Computed values

| compound | space group | method | result |
|---|---|---|---|
| RbAg2TaS4 | Ama2 | r2SCAN+rVV10 | Ta–S nearest-neighbor distance 2.27 Å; Ag–S nearest-neighbor distance 2.49 Å; Rb–S nearest-neighbor distance 3.45 Å |
| hexagonal LuZn₃N₃ | P6₃/mmc | r²SCAN | Zn–N nearest-neighbor distance 1.94 Å; Lu–N nearest-neighbor distance 2.35 Å |
| monoclinic Sm₄Fe₃B₆ | C2/m | r²SCAN | smallest boron–boron separation d_min 1.79 Å; Fe–B nearest-neighbor distance 2.15 Å; smallest iron–iron separation d_min 2.55 Å; Sm–B nearest-neighbor distance 2.69 Å |
| monoclinic Na₉LaSi₄S₁₂ | C2 | r²SCAN | Si–S nearest-neighbor distance 2.11 Å; Na–S nearest-neighbor distance 2.78 Å; La–S nearest-neighbor distance 2.91 Å |
| cubic ZrB₁₂ | Fm3̄m | r²SCAN | smallest boron–boron separation d_min 1.68 Å; Zr–B nearest-neighbor distance 2.75 Å |
| orthorhombic NaAcTi₂O₆ | Imm2 | r²SCAN | Ti–O nearest-neighbor distance 1.90 Å; Na–O nearest-neighbor distance 2.50 Å; Ac–O nearest-neighbor distance 2.65 Å |
| SrPdP | P213 | r²SCAN | Pd–P nearest-neighbor distance 2.34 Å; Sr–P nearest-neighbor distance 3.11 Å |
| hexagonal SrRuO₃ | P6₃mc | r²SCAN | Ru–O nearest-neighbor distance 1.98 Å; Sr–O nearest-neighbor distance 2.57 Å |
| cubic AgAuSb | F4̄3m | r²SCAN | Ag–Au nearest-neighbor distance 2.81 Å; Au–Sb nearest-neighbor distance 2.81 Å |
| triclinic V₂Ni₈Pd | P1̄ | r²SCAN | V–Ni nearest-neighbor distance 2.40 Å; Ni–Pd nearest-neighbor distance 2.50 Å |
| tetragonal SrY₃In₄ | P4/mmm | r²SCAN | Y–In nearest-neighbor distance 3.26 Å; Sr–In nearest-neighbor distance 3.36 Å |
| monoclinic Y₂Rh₂Sn₃ | C2/m | r²SCAN | Rh–Sn nearest-neighbor distance 2.68 Å; Y–Rh nearest-neighbor distance 3.04 Å |